First-principles data

Compound; Symmetry; Method; Result
Fe₆AlGe; R3̄m, no. 166; r2SCAN meta-GGA; volume 12.0 Å³/atom
Cu₂RuO₅; I4mm, no. 107; r²SCAN+U+rVV10; "barrier to sliding 2.26 meV/Å²; barrier to sliding, at the harder gap if there are two 2.26 meV/Å²"
Ca₃NF₃; Pm3̄m, no. 221; r²SCAN+rVV10; volume 15.4 Å³/atom
TlGaF6; R-3; r²SCAN+rVV10; calculated band gap 3.61 eV